Relaxed structures from a DFT study of these cases:
- tetrakis(dimethylamido)hafnium adsorbed on a full inhibitor layer of CF3C2H4SH (bound by CF3C2H4SH + OH* → C3H4SF3* + H2O; 3.3 per nm²) on amorphous HfO2 with 6.7 OH per nm²
- the reaction Hf(NMe2)4 → HfC8H24N4(H)* (in which the surface's O-H bond parts, with what it took from the surface in brackets; Hf(NMe2)4 = tetrakis(dimethylamido)hafnium) at a full inhibitor layer of CF3C2H4SH (bound by CF3C2H4SH + OH* → C3H4SF3* + H2O; 3.3 per nm²) on amorphous HfO2 with 6.7 OH per nm²
- the reaction O-H* + Hf(NMe2)4 → O-Hf(NMe2)3* + HNMe2 (Hf(NMe2)4 = tetrakis(dimethylamido)hafnium) at a full inhibitor layer of CF3C2H4SH (bound by CF3C2H4SH + OH* → C3H4SF3* + H2O; 3.3 per nm²) on amorphous HfO2 with 6.7 OH per nm²
- the reaction [C3H4F3S]* + Hf(NMe2)4 → NMe2* + [C3H4F3S]Hf(NMe2)3 (Hf(NMe2)4 = tetrakis(dimethylamido)hafnium) at a full inhibitor layer of CF3C2H4SH (bound by CF3C2H4SH + OH* → C3H4SF3* + H2O; 3.3 per nm²) on amorphous HfO2 with 6.7 OH per nm²
- tetrakis(dimethylamido)hafnium adsorbed on a full inhibitor layer of CF3C2H4SH (bound by CF3C2H4SH + OH* → C3H4SF3* + H2O; 3.3 per nm²), less one molecule per cell, on amorphous HfO2 with 6.7 OH per nm²
- the reaction O-H* + Hf(NMe2)4 → O-Hf(NMe2)3* + HNMe2 (Hf(NMe2)4 = tetrakis(dimethylamido)hafnium) at a full inhibitor layer of CF3C2H4SH (bound by CF3C2H4SH + OH* → C3H4SF3* + H2O; 3.3 per nm²), less one molecule per cell, on amorphous HfO2 with 6.7 OH per nm²
- the reaction [C3H4F3S]* + Hf(NMe2)4 → NMe2* + [C3H4F3S]Hf(NMe2)3* (Hf(NMe2)4 = tetrakis(dimethylamido)hafnium) at a full inhibitor layer of CF3C2H4SH (bound by CF3C2H4SH + OH* → C3H4SF3* + H2O; 3.3 per nm²), less one molecule per cell, on amorphous HfO2 with 6.7 OH per nm²
- the reaction Hf(NMe2)4 → HfC8H24N4(H)* (in which the surface's O-H bond parts, with what it took from the surface in brackets; Hf(NMe2)4 = tetrakis(dimethylamido)hafnium) at a full inhibitor layer of CF3C2H4SH (bound by CF3C2H4SH + OH* → C3H4SF3* + H2O; 3.3 per nm²), less one molecule per cell, on amorphous HfO2 with 6.7 OH per nm²

They can include metastable forms and reference structures, such as a clean host or a free molecule. Learned potentials proposed many of the starting structures, and made any amorphous part.

A slab (C20F12H50Hf29N4O59S4), relaxed in r2SCAN+rVV10 with the first 49 atoms held:
178
Lattice="11.0452 0 0 -0.3012 10.8186 0 0 0 32.5" pbc="T T F"
H 3.936 6.808 6
O 4.147 7.473 6.655
H 0.503 1.544 7.021
H 2.618 3.776 7.005
O 1.034 0.885 7.479
O 1.971 3.436 7.627
H 6.892 8.544 7.691
O 1.544 9.102 7.87
O 9.528 8.735 8.066
Hf 3.057 7.979 8.209
H 4.377 10.627 8.22
O 2.018 6.307 8.3
O 4.565 9.685 8.312
O 6.901 8.257 8.61
Hf -0.088 9.996 8.559
O 10.165 4.413 8.75
Hf 2.333 1.742 8.914
O 4.261 1.958 8.916
Hf 1.026 4.792 8.981
H 6.879 6.044 8.958
O 9.872 0.572 9.287
O 6.962 5.309 9.578
O 7.571 2.533 9.751
Hf 8.725 8.243 9.782
O 1.72 0.124 9.932
Hf 5.617 9.168 10.042
O 1.548 3.061 10.13
Hf 8.717 4.309 10.109
O 3.958 7.954 10.117
Hf 5.618 2.347 10.356
O 9.403 6.454 10.389
O 10.53 9.066 10.431
O 5.564 0.263 10.567
Hf 8.797 1.012 10.78
O 7.66 9.826 10.836
O 0.983 5.385 10.872
O 5.046 4.194 10.951
O 6.887 7.56 10.973
O 9.74 2.813 11.216
Hf 6.206 5.764 11.69
O 1.466 8.172 11.661
Hf 0.733 10.249 11.7
Hf -0.152 6.857 11.828
Hf 0.517 3.438 11.92
O 7.726 4.499 11.956
O 4.279 2.079 12.061
O 6.846 1.814 12.203
Hf 3.387 7.977 12.179
O 5.192 9.052 12.168
O 9.972 0.189 12.256
O 1.011 1.497 12.354
O 4.178 6.151 12.358
O 10.272 5.033 12.601
O 2.804 10.188 12.591
Hf 5.131 0.317 12.682
Hf 7.376 8.713 12.74
Hf 4.019 3.963 12.801
O 9.393 8.118 12.798
O 2.039 4.145 13.189
O 6.819 6.868 13.405
O 6.661 10.449 13.547
Hf 7.379 3.184 13.592
O 5.771 4.388 13.614
O 0.427 9.893 13.709
O 0.395 6.843 13.9
Hf 10.777 1.076 13.988
O -0.023 3.144 14.228
O 8.835 1.795 14.272
O 3.042 8.073 14.258
O 3.778 2.767 14.525
Hf 10.274 5.116 14.583
O 4.419 0.153 14.651
Hf 10.131 8.607 14.741
Hf 2.227 10.079 14.73
O 8.272 4.737 14.822
O 7.895 8.702 14.921
O 1.576 1.162 15.056
O 6.461 1.933 15.058
Hf 7.881 0.262 15.157
Hf 1.924 3.32 15.152
Hf 7.502 6.659 15.279
H 4.922 7.562 15.25
O 9.573 10.535 15.329
O 3.286 5.204 15.442
Hf 1.9 6.81 15.389
O 9.519 6.826 15.602
O 0.81 5.031 15.849
O 0.912 8.585 15.819
O 5.506 7.104 15.881
Hf 4.601 1.717 15.993
H 6.285 3.584 16.546
O 5.351 3.596 16.783
O 2.875 2.695 16.953
F 10.174 2.766 17.022
Hf 4.517 5.525 16.96
H 7.974 3.766 17.122
O 3.036 7.112 17.125
H 0.998 0.201 17.24
S 3.029 10.422 17.248
S 6.721 0.498 17.42
H 3.147 8.007 17.49
H 3.042 3.363 17.666
H 9.96 5.271 17.741
S 7.097 5.915 17.772
H 5.62 9.073 17.751
C 8.007 4.351 18.044
C 1.402 10.757 18.028
H 0.964 8.657 18.117
F 9.703 9.926 18.247
C 10.215 3.255 18.307
C 6.27 9.735 18.322
C 9.47 4.561 18.413
H 7.263 9.288 18.383
F 0.467 3.37 18.616
H 1.813 0.804 18.677
H 7.49 3.795 18.825
N 3.677 4.874 18.751
H 1.799 5.84 18.766
C 0.932 9.52 18.783
F 9.696 2.294 19.085
H 5.282 3.575 19.223
C 10.554 9.627 19.253
H 9.585 4.917 19.439
C 2.539 5.444 19.461
H 4.735 10.488 19.638
C 4.527 4.184 19.722
F 4.677 7.843 19.746
H 1.557 9.313 19.656
C 5.7 9.98 19.71
F 10.121 8.456 19.781
H 2.049 4.679 20.075
H 2.849 6.259 20.132
F 10.377 10.565 20.205
H 3 1.555 20.279
H 6.371 10.596 20.311
H 3.918 3.528 20.357
H 5.042 4.892 20.39
C 5.471 8.691 20.449
F 6.613 8.029 20.706
H 0.308 6.49 20.849
H 1.352 1.526 20.924
C 2.4 1.329 21.176
H 2.502 0.249 21.371
F 4.856 8.898 21.632
H 4.881 2.134 21.803
S 10.82 4.432 21.936
C 0.304 6.19 21.897
N 2.823 2.122 22.309
H 1.326 6.299 22.264
H 10.576 8.156 22.313
H 9.37 6.88 22.47
C 4.212 1.891 22.643
C 10.416 7.129 22.655
H 4.388 0.837 22.903
H 3.419 4.988 22.854
Hf 1.429 3.194 23.318
H 4.507 2.502 23.498
H 1.073 0.013 23.565
H 10.365 0.014 23.847
C 3.371 5.232 23.927
H 3.153 6.305 24.011
C 10.632 7.164 24.142
C 0.284 0.386 24.221
N 0.306 1.832 24.263
H 4.377 5.058 24.335
F 0.862 7.5 24.454
N 2.369 4.42 24.598
F 9.838 8.09 24.722
H 9.317 2.085 24.789
F 10.38 5.997 24.763
C 10.32 2.382 25.126
H 10.348 3.477 25.119
H 0.135 10.768 25.216
C 2.276 4.698 26.013
H 10.441 2.049 26.166
H 2.012 5.747 26.197
H 1.511 4.07 26.471
H 3.228 4.499 26.523

A slab (C11F9H28Hf28NO59S3), relaxed in r2SCAN+rVV10 with the first 49 atoms held:
139
Lattice="11.0452 0 0 -0.3012 10.8186 0 0 0 32.5" pbc="T T F"
H 3.936 6.808 6
O 4.147 7.473 6.655
H 0.503 1.544 7.021
H 2.618 3.776 7.005
O 1.034 0.885 7.479
O 1.971 3.436 7.627
H 6.892 8.544 7.691
O 1.544 9.102 7.869
O 9.528 8.735 8.066
Hf 3.057 7.979 8.209
H 4.377 10.627 8.22
O 2.018 6.307 8.3
O 4.565 9.685 8.312
O 6.901 8.257 8.61
Hf -0.088 9.996 8.559
O 10.165 4.413 8.75
Hf 2.333 1.742 8.914
O 4.261 1.958 8.916
Hf 1.026 4.792 8.981
H 6.879 6.044 8.958
O 9.872 0.572 9.287
O 6.962 5.309 9.578
O 7.571 2.533 9.751
Hf 8.725 8.243 9.782
O 1.72 0.124 9.932
Hf 5.617 9.168 10.042
O 1.548 3.061 10.13
Hf 8.717 4.309 10.109
O 3.958 7.954 10.117
Hf 5.618 2.347 10.356
O 9.403 6.454 10.389
O 10.53 9.066 10.431
O 5.564 0.263 10.567
Hf 8.797 1.012 10.78
O 7.66 9.826 10.836
O 0.983 5.385 10.872
O 5.046 4.194 10.951
O 6.887 7.56 10.973
O 9.74 2.813 11.216
Hf 6.206 5.764 11.69
O 1.466 8.172 11.661
Hf 0.733 10.249 11.7
Hf -0.152 6.857 11.828
Hf 0.517 3.438 11.92
O 7.726 4.499 11.956
O 4.279 2.079 12.061
O 6.846 1.814 12.203
Hf 3.387 7.977 12.179
O 5.192 9.052 12.168
O 9.973 0.19 12.256
O 1.011 1.498 12.357
O 4.179 6.152 12.36
O 10.272 5.033 12.602
O 2.802 10.187 12.592
Hf 5.131 0.317 12.681
Hf 7.376 8.714 12.74
Hf 4.019 3.963 12.799
O 9.393 8.118 12.8
O 2.038 4.147 13.189
O 6.817 6.868 13.404
O 6.661 10.45 13.545
Hf 7.381 3.185 13.589
O 5.771 4.388 13.612
O 0.426 9.891 13.71
O 0.394 6.843 13.904
Hf 10.779 1.075 13.99
O -0.023 3.144 14.231
O 8.837 1.797 14.271
O 3.039 8.07 14.262
O 3.776 2.766 14.52
O 4.42 0.152 14.648
Hf 10.272 5.118 14.583
Hf 10.13 8.607 14.744
Hf 2.223 10.08 14.734
O 8.27 4.738 14.823
O 7.892 8.701 14.922
O 6.461 1.935 15.048
O 1.573 1.158 15.063
Hf 7.883 0.265 15.155
Hf 1.925 3.32 15.151
H 4.909 7.546 15.242
Hf 7.495 6.661 15.277
O 9.571 10.534 15.332
O 3.282 5.205 15.45
Hf 1.896 6.811 15.397
O 9.514 6.826 15.603
O 0.912 8.589 15.827
O 0.805 5.029 15.852
O 5.494 7.096 15.878
Hf 4.606 1.717 15.987
H 6.278 3.602 16.498
O 5.351 3.605 16.761
O 2.876 2.691 16.948
Hf 4.506 5.523 16.976
F 10.183 2.746 17.063
H 7.967 3.772 17.102
O 3.02 7.095 17.15
S 3.076 10.43 17.233
H 1.117 0.4 17.414
S 6.752 0.514 17.424
H 3.134 7.985 17.522
H 3.04 3.372 17.652
H 9.951 5.254 17.724
H 5.702 9.064 17.681
S 7.086 5.916 17.769
C 7.991 4.351 18.028
C 1.838 0.018 18.137
H 0.931 8.771 18.13
C 10.184 3.247 18.337
C 6.316 9.729 18.288
C 9.451 4.562 18.406
H 7.318 9.308 18.373
F 9.776 10.107 18.436
F 0.426 3.354 18.697
H 2.065 0.818 18.842
H 7.472 3.785 18.8
N 3.668 4.808 18.753
H 1.843 5.867 18.848
C 1.007 9.594 18.842
F 9.625 2.307 19.113
H 5.284 3.496 19.14
H 9.553 4.957 19.418
C 10.674 9.799 19.403
C 2.557 5.379 19.509
F 4.656 7.797 19.577
H 4.733 10.44 19.565
C 4.472 3.996 19.667
H 1.658 9.29 19.665
C 5.693 9.927 19.66
F 10.217 8.683 20.01
H 3.853 3.221 20.144
H 2.03 4.593 20.062
H 2.908 6.115 20.244
C 5.429 8.615 20.344
H 6.341 10.518 20.309
F 10.622 10.792 20.312
H 4.904 4.607 20.472
F 6.553 7.935 20.62
F 4.767 8.783 21.505

A molecule (C9F3H22HfN3S), relaxed in r2SCAN+rVV10:
39
C9F3H22HfN3S
F -0.502 2.259 0.495
C -1.692 2.815 0.119
F -2.491 2.759 1.199
F -1.432 4.113 -0.116
C -2.304 2.129 -1.066
C -1.427 2.153 -2.31
S -0.082 0.91 -2.412
H -3.241 2.659 -1.259
H -2.543 1.106 -0.765
H -0.984 3.142 -2.439
H -2.06 1.969 -3.178
Hf 0.43 -0.226 -0.285
C -1.516 -0.34 2.103
N -1.259 -0.745 0.734
C -2.249 -1.697 0.275
H -1.5 -1.199 2.79
H -0.768 0.379 2.443
H -2.501 0.137 2.201
H -2.071 -1.979 -0.765
H -3.264 -1.275 0.332
H -2.248 -2.617 0.877
C 2.62 -2.374 -0.855
N 1.282 -1.87 -1.088
C 0.545 -2.729 -1.995
H 3.17 -1.712 -0.185
H 3.184 -2.447 -1.796
H 2.601 -3.379 -0.409
H 1.083 -2.847 -2.945
H 0.385 -3.731 -1.573
H -0.43 -2.298 -2.235
C 2.128 -0.295 2.078
N 1.823 0.554 0.943
C 2.527 1.814 0.973
H 1.559 -1.234 2.026
H 3.193 -0.567 2.114
H 1.874 0.187 3.033
H 2.268 2.413 0.099
H 2.276 2.397 1.87
H 3.616 1.666 0.971

A slab (C17F9H47Hf29N4O60S3), relaxed in r2SCAN+rVV10 with the first 49 atoms held:
169
Lattice="11.0452 0 0 -0.3012 10.8186 0 0 0 32.5" pbc="T T F"
H 3.936 6.808 6
O 4.147 7.473 6.655
H 0.503 1.544 7.021
H 2.618 3.776 7.005
O 1.034 0.885 7.479
O 1.971 3.436 7.627
H 6.892 8.544 7.691
O 1.544 9.102 7.869
O 9.528 8.735 8.066
Hf 3.057 7.979 8.209
H 4.377 10.627 8.22
O 2.018 6.307 8.3
O 4.565 9.685 8.312
O 6.901 8.257 8.61
Hf -0.088 9.996 8.559
O 10.165 4.413 8.75
Hf 2.333 1.742 8.914
O 4.261 1.958 8.916
Hf 1.026 4.792 8.981
H 6.879 6.044 8.958
O 9.872 0.572 9.287
O 6.962 5.309 9.578
O 7.571 2.533 9.751
Hf 8.725 8.243 9.782
O 1.72 0.124 9.932
Hf 5.617 9.168 10.042
O 1.548 3.061 10.13
Hf 8.717 4.309 10.109
O 3.958 7.954 10.117
Hf 5.618 2.347 10.356
O 9.403 6.454 10.389
O 10.53 9.066 10.431
O 5.564 0.263 10.567
Hf 8.797 1.012 10.78
O 7.66 9.826 10.836
O 0.983 5.385 10.872
O 5.046 4.194 10.951
O 6.887 7.56 10.973
O 9.74 2.813 11.216
Hf 6.206 5.764 11.69
O 1.466 8.172 11.661
Hf 0.733 10.249 11.7
Hf -0.152 6.857 11.828
Hf 0.517 3.438 11.92
O 7.726 4.499 11.956
O 4.279 2.079 12.061
O 6.846 1.814 12.203
Hf 3.387 7.977 12.179
O 5.192 9.052 12.168
O 9.975 0.189 12.254
O 1.011 1.501 12.355
O 4.178 6.149 12.36
O 10.277 5.033 12.602
O 2.806 10.188 12.587
Hf 5.131 0.315 12.681
Hf 7.375 8.711 12.738
Hf 4.024 3.961 12.808
O 9.395 8.115 12.798
O 2.041 4.134 13.193
O 6.811 6.868 13.404
O 6.663 10.447 13.534
Hf 7.389 3.181 13.586
O 5.776 4.381 13.617
O 0.431 9.897 13.707
O 0.401 6.845 13.905
Hf 10.782 1.079 13.989
O -0.021 3.151 14.242
O 8.845 1.8 14.269
O 3.039 8.079 14.266
O 4.421 0.161 14.646
O 3.78 2.774 14.554
Hf 10.281 5.127 14.585
Hf 10.136 8.609 14.74
Hf 2.227 10.085 14.731
O 8.279 4.744 14.804
O 7.893 8.703 14.918
O 6.473 1.923 15.046
Hf 7.894 0.25 15.143
O 1.566 1.174 15.06
Hf 1.92 3.33 15.153
H 4.893 7.499 15.243
Hf 7.505 6.656 15.275
O 9.582 10.533 15.328
O 3.289 5.231 15.422
Hf 1.898 6.82 15.414
O 9.521 6.83 15.601
O 0.911 8.602 15.824
O 0.807 5.031 15.863
O 5.484 7.05 15.875
Hf 4.637 1.713 16
H 6.328 3.599 16.493
O 5.398 3.603 16.745
O 2.94 2.808 16.949
H 8.069 3.807 16.954
Hf 4.526 5.487 16.952
F 10.221 2.616 17.213
O 3.015 7.093 17.161
S 3.034 10.47 17.227
H 1.08 0.488 17.289
S 6.756 0.442 17.385
H 3.112 7.973 17.558
S 7.12 5.881 17.736
H 5.646 9.018 17.701
H 2.733 2.818 17.895
C 7.991 4.287 17.933
H 10.001 5.125 17.904
C 1.767 0.122 18.053
H 0.774 8.912 18.064
H 7.335 9.194 18.224
C 6.344 9.652 18.248
C 10.069 3.088 18.491
C 9.395 4.436 18.497
F 9.675 10.322 18.456
H 7.386 3.655 18.583
H 1.979 0.933 18.75
O 3.919 5.134 18.831
C 0.899 9.731 18.774
H 4.493 1.393 18.893
H 5.095 3.043 19.041
F 0.258 3.105 19.026
H 1.066 5.315 19.032
F 9.355 2.174 19.157
H 3.354 5.87 19.195
H 0.932 7.065 19.185
C 10.6 9.986 19.39
H 9.372 4.799 19.525
C 4.702 2.204 19.614
H 1.566 9.402 19.573
C 5.88 9.86 19.679
H 4.911 10.359 19.697
C 1.019 6.131 19.755
F 4.838 7.746 19.753
F 10.126 8.892 20.019
H 6.592 10.469 20.239
F 10.926 0.163 20.295
H 5.514 1.826 20.26
H 0.084 6.032 20.332
N 3.517 2.575 20.352
H 6.382 4.195 20.359
C 5.708 8.559 20.406
H 2.915 0.548 20.512
F 6.861 7.882 20.537
N 2.182 6.11 20.609
C 3.06 1.441 21.139
Hf 3.483 4.534 21.104
H 2.307 8.188 21.05
H 7.209 5.523 21.172
C 6.54 4.665 21.331
C 2.182 7.215 21.548
H 2.112 1.664 21.628
F 5.211 8.748 21.642
H 3.787 1.149 21.916
N 5.279 5.073 21.913
H 7.074 3.943 21.97
H 1.247 7.259 22.127
H 3.009 7.122 22.257
H 0.619 4.909 22.356
N 2.495 4.109 22.836
H 6.081 6.655 23.068
C 1.104 4.341 23.151
C 5.487 5.737 23.184
H 0.554 3.394 23.276
H 4.533 6.004 23.642
H 4.19 3.17 23.658
C 3.139 3.354 23.894
H 6.026 5.088 23.891
H 2.654 2.379 24.052
H 0.988 4.901 24.091
H 3.1 3.894 24.852

A slab (C17F9H47Hf29N4O60S3), relaxed in r2SCAN+rVV10 with the first 49 atoms held:
169
Lattice="11.0452 0 0 -0.3012 10.8186 0 0 0 32.5" pbc="T T F"
H 3.936 6.808 6
O 4.147 7.473 6.655
H 0.503 1.544 7.021
H 2.618 3.776 7.005
O 1.034 0.885 7.479
O 1.971 3.436 7.627
H 6.892 8.544 7.691
O 1.544 9.102 7.869
O 9.528 8.735 8.066
Hf 3.057 7.979 8.209
H 4.377 10.627 8.22
O 2.018 6.307 8.3
O 4.565 9.685 8.312
O 6.901 8.257 8.61
Hf -0.088 9.996 8.559
O 10.165 4.413 8.75
Hf 2.333 1.742 8.914
O 4.261 1.958 8.916
Hf 1.026 4.792 8.981
H 6.879 6.044 8.958
O 9.872 0.572 9.287
O 6.962 5.309 9.578
O 7.571 2.533 9.751
Hf 8.725 8.243 9.782
O 1.72 0.124 9.932
Hf 5.617 9.168 10.042
O 1.548 3.061 10.13
Hf 8.717 4.309 10.109
O 3.958 7.954 10.117
Hf 5.618 2.347 10.356
O 9.403 6.454 10.389
O 10.53 9.066 10.431
O 5.564 0.263 10.567
Hf 8.797 1.012 10.78
O 7.66 9.826 10.836
O 0.983 5.385 10.872
O 5.046 4.194 10.951
O 6.887 7.56 10.973
O 9.74 2.813 11.216
Hf 6.206 5.764 11.69
O 1.466 8.172 11.661
Hf 0.733 10.249 11.7
Hf -0.152 6.857 11.828
Hf 0.517 3.438 11.92
O 7.726 4.499 11.956
O 4.279 2.079 12.061
O 6.846 1.814 12.203
Hf 3.387 7.977 12.179
O 5.192 9.052 12.168
O 9.97 0.189 12.258
O 1.008 1.499 12.354
O 4.177 6.15 12.359
O 10.274 5.033 12.603
O 2.803 10.185 12.588
Hf 5.141 0.32 12.684
Hf 7.379 8.714 12.736
Hf 4.019 3.963 12.801
O 9.395 8.116 12.799
O 2.036 4.139 13.188
O 6.819 6.87 13.399
O 6.668 10.447 13.542
Hf 7.376 3.179 13.601
O 5.771 4.385 13.615
O 0.427 9.894 13.709
O 0.397 6.845 13.903
Hf 10.778 1.075 13.989
O -0.03 3.145 14.243
O 8.833 1.787 14.284
O 3.041 8.07 14.264
O 3.776 2.775 14.536
O 4.416 0.158 14.642
Hf 10.273 5.12 14.583
Hf 10.137 8.606 14.744
Hf 2.231 10.081 14.724
O 8.272 4.736 14.827
O 7.899 8.705 14.92
O 6.446 1.903 15.033
O 1.576 1.169 15.051
Hf 1.917 3.328 15.148
Hf 7.891 0.24 15.162
H 4.895 7.525 15.197
Hf 7.503 6.66 15.271
O 9.582 10.534 15.336
O 3.288 5.209 15.425
Hf 1.893 6.819 15.408
O 9.519 6.826 15.601
O 0.811 5.038 15.847
O 5.481 7.079 15.835
O 0.91 8.588 15.826
Hf 4.611 1.718 15.991
H 6.325 3.554 16.725
O 5.365 3.599 16.788
O 2.868 2.72 16.948
Hf 4.533 5.513 16.923
H 0.997 0.151 17.187
O 3.021 7.099 17.164
S 3.04 10.413 17.224
F 10.282 2.93 17.275
H 7.98 3.82 17.344
S 6.736 0.614 17.396
H 3.169 8.022 17.439
H 9.913 5.481 17.696
H 2.955 3.235 17.767
S 7.065 6.017 17.759
C 1.408 10.767 17.986
C 8.021 4.518 18.184
F 9.72 9.788 18.212
H 1.043 8.661 18.255
C 10.308 3.567 18.485
C 9.488 4.83 18.465
H 6.998 9.343 18.47
H 1.807 0.854 18.584
O 3.816 4.955 18.703
F 0.556 3.801 18.764
C 0.961 9.585 18.83
C 6.427 10.224 18.763
H 5.386 9.935 18.925
H 7.528 4.065 19.046
H 3.677 1.49 19.091
H 3.212 5.606 19.171
C 10.574 9.688 19.263
F 9.859 2.676 19.387
H 9.615 5.33 19.427
H 5.063 2.413 19.661
H 1.563 9.489 19.735
H 8.376 0.309 19.837
H 0.929 6.697 19.792
H 3.327 8.129 19.835
C 7.326 0.069 19.995
C 4.179 1.857 19.998
F 10.188 8.607 19.965
F 10.349 10.768 20.042
H 6.805 1 20.221
H 4.523 0.964 20.546
H 1.473 1.696 20.577
C 1.339 6.328 20.745
N 2.784 6.27 20.744
H 6.37 6.598 20.692
N 3.333 2.69 20.819
H 7.834 5.646 20.841
C 3.418 7.57 20.782
H 0.924 5.33 20.916
H 4.49 7.476 20.987
F 7.563 8.844 21.065
Hf 3.971 4.589 21.158
N 6.038 4.583 21.204
C 6.932 10.025 21.221
C 6.828 5.793 21.267
C 2.193 1.987 21.355
H 7.674 3.243 21.366
H 0.956 6.988 21.538
F 5.646 9.736 21.541
H 3.004 8.208 21.578
H 2.497 1.066 21.88
H 6.114 2.588 21.887
C 6.727 3.495 21.872
H 1.666 2.62 22.072
H 6.976 6.149 22.3
F 7.473 10.63 22.291
H 6.978 3.737 22.916
N 3.461 4.59 23.139
H 2.535 6.468 23.28
H 4.297 2.677 23.434
C 2.789 5.615 23.908
C 3.825 3.482 24.003
H 1.859 5.236 24.361
H 2.94 3.057 24.502
H 3.418 5.978 24.735
H 4.523 3.792 24.795

A slab (C17F9H47Hf29N4O60S3), relaxed in r2SCAN+rVV10 with the first 49 atoms held:
169
Lattice="11.0452 0 0 -0.3012 10.8186 0 0 0 32.5" pbc="T T F"
H 3.936 6.808 6
O 4.147 7.473 6.655
H 0.503 1.544 7.021
H 2.618 3.776 7.005
O 1.034 0.885 7.479
O 1.971 3.436 7.627
H 6.892 8.544 7.691
O 1.544 9.102 7.869
O 9.528 8.735 8.066
Hf 3.057 7.979 8.209
H 4.377 10.627 8.22
O 2.018 6.307 8.3
O 4.565 9.685 8.312
O 6.901 8.257 8.61
Hf -0.088 9.996 8.559
O 10.165 4.413 8.75
Hf 2.333 1.742 8.914
O 4.261 1.958 8.916
Hf 1.026 4.792 8.981
H 6.879 6.044 8.958
O 9.872 0.572 9.287
O 6.962 5.309 9.578
O 7.571 2.533 9.751
Hf 8.725 8.243 9.782
O 1.72 0.124 9.932
Hf 5.617 9.168 10.042
O 1.548 3.061 10.13
Hf 8.717 4.309 10.109
O 3.958 7.954 10.117
Hf 5.618 2.347 10.356
O 9.403 6.454 10.389
O 10.53 9.066 10.431
O 5.564 0.263 10.567
Hf 8.797 1.012 10.78
O 7.66 9.826 10.836
O 0.983 5.385 10.872
O 5.046 4.194 10.951
O 6.887 7.56 10.973
O 9.74 2.813 11.216
Hf 6.206 5.764 11.69
O 1.466 8.172 11.661
Hf 0.733 10.249 11.7
Hf -0.152 6.857 11.828
Hf 0.517 3.438 11.92
O 7.726 4.499 11.956
O 4.279 2.079 12.061
O 6.846 1.814 12.203
Hf 3.387 7.977 12.179
O 5.192 9.052 12.168
O 9.975 0.191 12.256
O 1.011 1.501 12.359
O 4.182 6.153 12.361
O 10.274 5.033 12.607
O 2.802 10.189 12.591
Hf 5.135 0.318 12.683
Hf 7.377 8.712 12.738
Hf 4.019 3.963 12.801
O 9.393 8.12 12.797
O 2.035 4.141 13.185
O 6.823 6.865 13.405
O 6.666 10.447 13.541
Hf 7.386 3.181 13.587
O 5.774 4.38 13.613
O 0.428 9.894 13.708
O 0.387 6.852 13.907
Hf 10.783 1.076 13.993
O -0.024 3.145 14.248
O 8.841 1.792 14.273
O 3.033 8.074 14.26
O 3.773 2.767 14.519
O 4.42 0.158 14.644
Hf 10.27 5.122 14.589
Hf 10.132 8.607 14.742
Hf 2.227 10.089 14.731
O 8.265 4.737 14.839
O 7.894 8.702 14.921
O 6.463 1.919 15.034
O 1.574 1.158 15.066
Hf 7.892 0.252 15.154
Hf 1.925 3.33 15.151
H 4.9 7.538 15.216
Hf 7.49 6.662 15.283
O 9.579 10.533 15.337
O 3.28 5.214 15.409
Hf 1.89 6.825 15.408
O 9.512 6.829 15.61
O 0.809 5.041 15.849
O 0.91 8.605 15.83
O 5.48 7.083 15.852
Hf 4.617 1.726 15.985
H 6.292 3.619 16.385
O 5.388 3.618 16.719
O 2.89 2.691 16.939
Hf 4.487 5.51 16.941
O 3.026 7.147 17.142
F 10.224 2.886 17.155
S 3.109 10.44 17.243
H 7.924 3.801 17.275
H 1.151 0.414 17.39
S 6.774 0.58 17.408
H 3.18 8.078 17.384
H 3.029 3.317 17.687
H 9.891 5.42 17.667
S 7.044 5.989 17.794
C 1.865 0.045 18.127
C 7.993 4.464 18.139
H 0.95 8.8 18.156
H 7.116 9.218 18.225
C 10.263 3.474 18.385
C 9.463 4.749 18.417
F 9.806 10.164 18.423
O 3.601 4.777 18.506
H 5.439 9.631 18.636
C 6.462 10.01 18.593
F 0.516 3.675 18.669
H 2.087 0.857 18.82
C 1.027 9.638 18.851
H 7.523 3.96 18.983
F 9.802 2.556 19.255
H 3.196 5.07 19.366
H 9.604 5.216 19.394
H 1.241 6.486 19.44
C 10.697 9.868 19.399
H 5.397 2.903 19.516
H 3.64 7.327 19.722
H 1.675 9.346 19.682
H 7.974 10.814 19.92
F 10.22 8.782 20.039
C 6.927 10.51 19.953
H 4.01 0.978 20.163
F 10.952 0.072 20.283
H 6.639 0.556 20.263
C 1.313 6.218 20.506
C 5.406 3.184 20.581
H 5.534 4.274 20.616
H 0.615 5.398 20.692
F 7.386 8.313 20.732
C 3.58 6.953 20.757
N 2.665 5.827 20.869
H 6.299 2.736 21.049
H 1.062 2.802 21.011
C 6.775 9.474 21.03
H 4.591 6.673 21.063
H 0.972 7.087 21.089
C 3.988 1.352 21.202
N 4.192 2.781 21.259
F 5.473 9.176 21.258
H 3.265 7.797 21.389
H 3.023 1.08 21.64
H 4.767 0.806 21.756
H 10.655 3.33 21.869
C 0.583 2.833 22.001
Hf 3.119 4.248 22.163
F 7.283 9.903 22.202
H 0.387 1.791 22.291
N 1.421 3.518 22.965
H 5.978 3.785 23.527
N 4.299 5.029 23.598
H 6.349 5.497 23.82
H 2.787 6.473 23.861
C 5.633 4.689 24.034
H 4.432 7.101 24.037
C 3.791 6.229 24.235
C 0.846 3.553 24.288
H 10.917 4.064 24.294
H 0.684 2.54 24.685
H 1.51 4.08 24.976
H 5.668 4.503 25.117
H 3.712 6.111 25.326
